{"compound": "free-standing (100) slab of polar orthorhombic (Pca21) ZrO2 with 6 cation layers", "system": "polar axis along c, 1 HF adsorbed on each surface per 26 Å² cell", "method": "one-shot HSE06 on r2SCAN+rVV10 orbitals and geometries", "remark": "not checked against measurements", "surface energy γ (mean of both faces, relative to the crystal and free HF at 0 K) [J/m²]": 0.06, "ΔE vs. bulk m-phase (P21/c) and free HF at 0 K [meV per cation]": 77.3, "polymorph energy of the bulk from which the slab was cut, measured from the monoclinic (P21/c) bulk [meV per cation]": 62.4, "E_ads per HF on the clean slab (negative if exothermic) [eV]": -2.115}
{"compound": "free-standing (100) slab of monoclinic (P21/c) Hf0.5Zr0.5O2 with 6 cation layers", "system": "Hf and Zr planes interleaved one by one, top and bottom faces each gaining 1 O as peroxide per 27 Å² cell", "method": "one-shot HSE06 on r2SCAN+rVV10 orbitals and geometries", "remark": "not checked against measurements", "surface energy γ (mean of both faces, relative to the crystal and free O2 at 0 K) [J/m²]": 2.07, "ΔE vs. bulk m-phase (P21/c) and free O2 at 0 K [meV per cation]": 590.1, "energy to add oxygen from O2 to the adsorbate-free film as peroxide, per added atom (negative if downhill) [eV]": 0.599, "ΔIP vs. bare film (bulk VBM reference, mean of both surfaces) [eV]": 0.59}
{"compound": "free-standing (001) slab of monoclinic (P21/c) HfO2 with 2 cation layers", "system": "26 Å² surface cell, 2 H2O added to each of the top and bottom faces", "method": "PBEsol on r2SCAN+rVV10 geometries", "remark": "the same calculation in r2SCAN+rVV10 missed its lab check", "surface energy γ (mean of both faces, relative to the crystal and free H2O at 0 K) [J/m²]": -0.14, "E_ads per H2O on the clean slab (negative if exothermic) [eV]": -1.683}